DFT results

We ran MACE-MPA-0 (machine-learned potential) on KFeSSe (Cc, monoclinic) (remark: not the ground state) and found that its lowest ω_opt(Γ) (< 0 if imaginary) is 45.62 1/cm.
When WMo2N3 (Cm) is calculated with PBE, the average volume per atom is 10.1 Å³/atom.
When HgNiAs₂O₇ (C2/c, monoclinic) is calculated with PBE+U, the maximum local spin moment is 1.810 Bohr magnetons.
When dibasic lead sulfate (Pb₃SO₆) (P2₁/m, monoclinic) is calculated with HSE06@PBE, the calculated E_gap is 3.79 eV.